| crystal | space group | theory | static dielectric constant |
|---|---|---|---|
| Ar$_{2}$BiScF$_{6}$ | Fm$\bar{3}$m | DFT-r2SCAN | 12 |
| NaSi$_{5}$BO$_{12}$ | P2$_{1}$ | r²SCAN+rVV10 | 4 |
| 2H-YCuO$_{2}$ | - | DFT-HSE06 | 10 |
| K2GeAs2 | Ibam | r²SCAN+rVV10 | 10 |
| CsScO$_{2}$ | I$\bar{4}$2d | DFT-PBEsol | 12 |
| LiBO$_{2}$ | P2$_{1}$/c | DFT-r2SCAN | 5 |
| KAuTe | Pmma | DFT-r2SCAN | 10 |
| LiAuS | Cmcm | DFT-r2SCAN | 9 |